Relaxed structures from a DFT study of SiCl3OCH3 adsorbed on Si-terminated ZrSi2(021) (axes c < a < b)

They can include metastable forms and reference structures, such as a clean host or a free molecule. Learned potentials proposed many of the starting structures, and made any amorphous part.

A slab (CCl3H3OSi37Zr18), relaxed in rev-vdW-DF2 with the first 30 atoms held:
63
Lattice="9.9472 0 0 -3.7619 9.2084 0 0 0 27.5" pbc="T T F"
Si 2.498 0.55 6
Si 4.559 3.619 6
Si 6.621 6.689 6
Si 7.399 1.712 6.352
Si -0.487 4.781 6.352
Si 1.575 7.851 6.352
Zr 9.669 0.187 7.045
Zr 1.783 3.256 7.045
Zr 3.845 6.326 7.045
Zr 4.782 1.242 7.301
Zr 6.844 4.311 7.301
Zr -1.041 7.381 7.301
Si -0.833 2.787 7.993
Si 1.229 5.856 7.993
Si 3.291 8.926 7.993
Si 2.007 0.879 8.345
Si 4.068 3.949 8.345
Si 6.13 7.018 8.345
Si 5.917 2.707 9.291
Si -1.969 5.777 9.291
Si 0.093 8.846 9.291
Si 8.756 0.8 9.642
Si 0.871 3.869 9.642
Si 2.932 6.939 9.642
Zr 3.141 2.345 10.335
Zr 5.202 5.414 10.335
Zr -2.683 8.484 10.335
Zr 6.14 0.33 10.591
Zr 8.202 3.4 10.591
Zr 0.316 6.469 10.591
Si 0.514 1.881 11.277
Si 2.577 4.951 11.278
Si 4.638 8.02 11.279
Si 5.394 3.061 11.669
Si -2.493 6.129 11.669
Si -0.431 9.196 11.667
Si 7.222 1.83 12.596
Si -0.661 4.899 12.582
Si 1.398 7.97 12.597
Si 2.259 2.934 12.998
Si 4.322 6.002 13.006
Si -3.561 9.079 13.002
Zr 4.56 1.391 13.645
Zr 6.628 4.463 13.654
Zr -1.264 7.527 13.65
Zr -0.394 2.494 13.865
Zr 1.668 5.56 13.868
Zr 3.731 8.629 13.869
Si 1.815 1.016 14.534
Si 3.868 4.067 14.53
Si 5.937 7.153 14.523
Si 7.026 1.959 14.935
Si -0.842 5.027 14.922
Si 1.205 8.099 14.937
H 0.339 3.244 17.678
Cl 6.084 4.886 17.747
Cl -1.93 7.62 17.837
H 8.542 2.876 17.86
O -0.839 4.894 17.978
C -0.576 3.5 18.227
Si -2.142 5.707 18.499
H -0.424 3.329 19.302
Cl -2.265 5.678 20.54

A slab (CCl3H3OSi37Zr18), relaxed in rev-vdW-DF2 with the first 30 atoms held:
63
Lattice="9.9472 0 0 -3.7619 9.2084 0 0 0 27.5" pbc="T T F"
Si 2.498 0.55 6
Si 4.559 3.619 6
Si 6.621 6.689 6
Si 7.399 1.712 6.352
Si -0.487 4.781 6.352
Si 1.575 7.851 6.352
Zr 9.669 0.187 7.045
Zr 1.783 3.256 7.045
Zr 3.845 6.326 7.045
Zr 4.782 1.242 7.301
Zr 6.844 4.311 7.301
Zr -1.041 7.381 7.301
Si -0.833 2.787 7.993
Si 1.229 5.856 7.993
Si 3.291 8.926 7.993
Si 2.007 0.879 8.345
Si 4.068 3.949 8.345
Si 6.13 7.018 8.345
Si 5.917 2.707 9.291
Si -1.969 5.777 9.291
Si 0.093 8.846 9.291
Si 8.756 0.8 9.642
Si 0.871 3.869 9.642
Si 2.932 6.939 9.642
Zr 3.141 2.345 10.335
Zr 5.202 5.414 10.335
Zr -2.683 8.484 10.335
Zr 6.14 0.33 10.591
Zr 8.202 3.4 10.591
Zr 0.316 6.469 10.591
Si 0.515 1.882 11.279
Si 2.576 4.95 11.28
Si 4.638 8.022 11.278
Si 5.39 3.057 11.668
Si -2.491 6.13 11.664
Si -0.431 9.2 11.668
Si 7.221 1.831 12.594
Si -0.663 4.901 12.596
Si 1.397 7.97 12.596
Si 2.255 2.932 13.007
Si 4.322 6.016 12.993
Si -3.567 9.075 12.998
Zr 6.619 4.461 13.637
Zr -1.265 7.532 13.644
Zr 4.559 1.392 13.654
Zr -0.394 2.492 13.868
Zr 1.67 5.56 13.87
Zr 3.728 8.632 13.871
Si 1.802 0.997 14.53
Si 3.89 4.091 14.501
Si 5.938 7.147 14.525
Si 7.03 1.964 14.932
Si -0.863 5.033 14.934
Si 1.203 8.095 14.936
H 6.428 3.961 17.507
H 6.188 5.738 17.497
Cl 4.242 1.637 17.678
Cl 1.679 3.777 17.91
O 4.488 4.663 17.874
C 5.912 4.801 17.999
Si 3.609 3.434 18.452
H 6.205 4.848 19.059
Cl 3.757 3.308 20.488

A slab (CCl3H3OSi37Zr18), relaxed in rev-vdW-DF2 with the first 30 atoms held:
63
Lattice="9.9472 0 0 -3.7619 9.2084 0 0 0 27.5" pbc="T T F"
Si 2.498 0.55 6
Si 4.559 3.619 6
Si 6.621 6.689 6
Si 7.399 1.712 6.352
Si -0.487 4.781 6.352
Si 1.575 7.851 6.352
Zr 9.669 0.187 7.045
Zr 1.783 3.256 7.045
Zr 3.845 6.326 7.045
Zr 4.782 1.242 7.301
Zr 6.844 4.311 7.301
Zr -1.041 7.381 7.301
Si -0.833 2.787 7.993
Si 1.229 5.856 7.993
Si 3.291 8.926 7.993
Si 2.007 0.879 8.345
Si 4.068 3.949 8.345
Si 6.13 7.018 8.345
Si 5.917 2.707 9.291
Si -1.969 5.777 9.291
Si 0.093 8.846 9.291
Si 8.756 0.8 9.642
Si 0.871 3.869 9.642
Si 2.932 6.939 9.642
Zr 3.141 2.345 10.335
Zr 5.202 5.414 10.335
Zr -2.683 8.484 10.335
Zr 6.14 0.33 10.591
Zr 8.202 3.4 10.591
Zr 0.316 6.469 10.591
Si 0.515 1.881 11.28
Si 2.576 4.952 11.28
Si 4.639 8.021 11.279
Si 5.396 3.058 11.664
Si -2.49 6.13 11.668
Si -0.431 9.195 11.667
Si 7.224 1.83 12.596
Si -0.662 4.898 12.593
Si 1.401 7.968 12.586
Si 2.262 2.939 13.001
Si 4.319 6.002 13.001
Si -3.559 9.072 13.012
Zr 4.561 1.391 13.636
Zr 6.623 4.461 13.642
Zr -1.256 7.529 13.654
Zr -0.392 2.49 13.869
Zr 1.666 5.564 13.878
Zr 3.731 8.63 13.869
Si 1.822 1.017 14.53
Si 3.877 4.076 14.532
Si 5.929 7.134 14.529
Si 7.028 1.962 14.934
Si -0.86 5.023 14.931
Si 1.216 8.108 14.927
H 4.883 1.687 17.414
H 3.151 1.229 17.475
Cl -1.892 7.546 17.721
O 0.788 8.944 17.944
C 4.13 1.112 17.968
Cl 1.04 6.029 18.272
Si -0.047 7.717 18.6
H 4.076 1.477 19.005
Cl -0.324 8.001 20.605

A slab (CCl3H3OSi37Zr18), relaxed in rev-vdW-DF2 with the first 30 atoms held:
63
Lattice="9.9472 0 0 -3.7619 9.2084 0 0 0 27.5" pbc="T T F"
Si 2.498 0.55 6
Si 4.559 3.619 6
Si 6.621 6.689 6
Si 7.399 1.712 6.352
Si -0.487 4.781 6.352
Si 1.575 7.851 6.352
Zr 9.669 0.187 7.045
Zr 1.783 3.256 7.045
Zr 3.845 6.326 7.045
Zr 4.782 1.242 7.301
Zr 6.844 4.311 7.301
Zr -1.041 7.381 7.301
Si -0.833 2.787 7.993
Si 1.229 5.856 7.993
Si 3.291 8.926 7.993
Si 2.007 0.879 8.345
Si 4.068 3.949 8.345
Si 6.13 7.018 8.345
Si 5.917 2.707 9.291
Si -1.969 5.777 9.291
Si 0.093 8.846 9.291
Si 8.756 0.8 9.642
Si 0.871 3.869 9.642
Si 2.932 6.939 9.642
Zr 3.141 2.345 10.335
Zr 5.202 5.414 10.335
Zr -2.683 8.484 10.335
Zr 6.14 0.33 10.591
Zr 8.202 3.4 10.591
Zr 0.316 6.469 10.591
Si 0.515 1.883 11.278
Si 2.576 4.95 11.279
Si 4.637 8.021 11.285
Si 5.394 3.057 11.665
Si -2.493 6.127 11.663
Si -0.427 9.199 11.663
Si 7.223 1.827 12.597
Si -0.664 4.9 12.595
Si 1.403 7.969 12.595
Si 2.26 2.935 13.002
Si 4.315 6.002 13.003
Si -3.564 9.087 12.996
Zr 4.562 1.39 13.646
Zr 6.62 4.462 13.638
Zr -1.267 7.531 13.632
Zr -0.393 2.494 13.871
Zr 1.666 5.559 13.869
Zr 3.733 8.629 13.893
Si 1.815 1.011 14.528
Si 3.87 4.073 14.532
Si 5.958 7.146 14.487
Si 7.027 1.972 14.934
Si -0.863 5.034 14.934
Si 1.19 8.096 14.93
H -1.232 8.847 17.42
H -1.53 7.088 17.599
O -3.191 8.356 17.744
Cl 3.811 8.369 17.677
Cl 5.601 5.546 17.941
C -1.799 8.089 17.975
Si 5.527 7.54 18.407
H -1.561 8.161 19.047
Cl 5.543 7.702 20.447

A slab (CCl3H3OSi37Zr18), relaxed in rev-vdW-DF2 with the first 30 atoms held:
63
Lattice="9.9472 0 0 -3.7619 9.2084 0 0 0 27.5" pbc="T T F"
Si 2.498 0.55 6
Si 4.559 3.619 6
Si 6.621 6.689 6
Si 7.399 1.712 6.352
Si -0.487 4.781 6.352
Si 1.575 7.851 6.352
Zr 9.669 0.187 7.045
Zr 1.783 3.256 7.045
Zr 3.845 6.326 7.045
Zr 4.782 1.242 7.301
Zr 6.844 4.311 7.301
Zr -1.041 7.381 7.301
Si -0.833 2.787 7.993
Si 1.229 5.856 7.993
Si 3.291 8.926 7.993
Si 2.007 0.879 8.345
Si 4.068 3.949 8.345
Si 6.13 7.018 8.345
Si 5.917 2.707 9.291
Si -1.969 5.777 9.291
Si 0.093 8.846 9.291
Si 8.756 0.8 9.642
Si 0.871 3.869 9.642
Si 2.932 6.939 9.642
Zr 3.141 2.345 10.335
Zr 5.202 5.414 10.335
Zr -2.683 8.484 10.335
Zr 6.14 0.33 10.591
Zr 8.202 3.4 10.591
Zr 0.316 6.469 10.591
Si 0.514 1.885 11.319
Si 2.569 4.958 11.285
Si 4.62 8.019 11.291
Si 5.432 3.048 11.639
Si -2.457 6.092 11.637
Si -0.392 9.172 11.624
Si 7.267 1.818 12.577
Si -0.644 4.855 12.594
Si 1.433 7.954 12.563
Si 2.277 3.035 12.984
Si -3.573 9.071 12.971
Si 4.289 5.995 13.071
Zr 4.569 1.401 13.59
Zr -1.211 7.489 13.57
Zr 6.629 4.446 13.653
Zr 1.654 5.571 13.876
Zr 3.704 8.644 13.902
Zr -0.382 2.443 13.952
Si 1.947 0.898 14.341
Si 6.102 7.158 14.426
Si 3.865 4.056 14.58
Si 6.937 2 14.882
Si -0.869 5.017 14.932
Si 1.162 8.111 14.878
O -1.945 9.105 15.973
Si 6.212 8.549 16.363
H 3.566 0.846 16.59
Cl 3.928 8.238 16.577
Cl -0.317 1.539 16.659
C 2.699 0.353 17.053
H -0.739 8.687 17.626
H 2.158 1.068 17.685
Cl 6.651 7.759 18.237
